According to r2SCAN+rVV10 with HSE06 band edges, a Sr-for-Ag substitution (Sr_Ag) in AgBi2Se3Cl (space group P21/m, monoclinic) has a transition level above valence band (+1/0) of 1.10 eV and a transition level below conduction band (+1/0) of 0.00 eV.

At the r2SCAN with HSE06 band edges level, a Sn-for-Bi substitution (Sn_Bi) in BiCdS2Br (space group C2/m, monoclinic) (remark: further charges may be stable) shows a transition level above valence band (+1/-1) of 1.13 eV and a transition level below conduction band (+1/-1) of 1.45 eV.

According to r2SCAN meta-GGA, the (10-12) surface of BaPt2O6 (space group P-31m) (ending in half a plane of BaO2 over O) has a moment within spheres of topmost atoms (Pt) of 0.31 μB.

According to r2SCAN+rVV10, the (100) face of guanajuatite (Bi2Se3) (outermost layer Se, subsurface Bi, from the bulk band edges) has an ionization energy of 5.5 eV.

At the r2SCAN with HSE06 band edges level, antisite Se on the Te sublattice (Se_Te) in Zn5TeSe4 (space group I-4m2, tetragonal) (Δμ at the growth limit of lowest defect ΔHf) (remark: Its formation energy is below zero at every Fermi level, so either the crystal takes up this defect in bulk, or a competing phase that would limit it isn't listed) shows a formation energy with Fermi level at valence band top (charge 0) of -0.14 eV.

At the r2SCAN with HSE06 band edges level, Tm on Sr's site in BaSrCu2Se2F2 (space group P4mm) (in the growth that favours it most) shows a formation energy with Fermi level at valence band top (charge +1) of 0.72 eV.

At the r2SCAN+U level, the Mn3WO6 (11-20) surface (space group R-3, rhombohedral) (outermost layer half a plane of Mn, subsurface 2 O, from the bulk band edges) shows an electron affinity of 2.4 eV.

At the HSE06 hybrid DFT level, the HfVO4 (110) surface (space group I41md, tetragonal) (outermost layer O, subsurface O and HfV, from the bulk band edges) shows an electron affinity of 4.9 eV.

According to HSE06 hybrid DFT, the Bi3AsSe3 (001) surface (space group P21/m, monoclinic) (outermost layer Se, subsurface BiAs, from the bulk band edges) has an ionization energy of 4.9 eV.

According to HSE06 hybrid DFT, LaAsOSe2 (space group P4/nmm, tetragonal) has a calculated layer band gap of 0.39 eV.

According to HSE06 hybrid DFT, B on Si's site next to C on N's site in Si2N2O (space group Cmc21) (remark: B_Si–C_N can rearrange into a lower defect) has a binding energy (positive if they attract) (Fermi level at mid-gap) of -0.30 eV, a binding energy (positive if they attract) (Fermi level at the conduction band's bottom) of -1.10 eV and a binding energy (positive if they attract) (between neutral defects) of 0.70 eV.

According to r2SCAN+U on a learned potential's paths, V_Fe migration in alpha-Fe2O3 (space group R-3c, rhombohedral) (ion charge: 3, path: the easiest) has a migration barrier of 1.54 eV.

According to r2SCAN with HSE06 band edges, a native Y interstitial (Y_i) in YAM (Y4Al2O9) (Δμ at the growth limit of lowest defect ΔHf) has a formation energy with Fermi level at valence band top (charge -3) of 23.49 eV.

According to r2SCAN meta-GGA, the ZnInGaO4 (110) surface (space group Cmcm, orthorhombic) (outermost layer ZnGa, subsurface O, from the bulk band edges) has an ionization energy of 6.5 eV.

At the r2SCAN meta-GGA level, the LaPdAl2 (100) surface (space group Cmcm, orthorhombic) (outermost layer LaPdAl2, subsurface LaPdAl2) shows a work function of 4.0 eV.

According to r2SCAN meta-GGA, the (101) surface of BaPdGe3 (space group I4mm) (ending in half a plane of Ba over Ge and Pd) has a work function of 2.5 eV.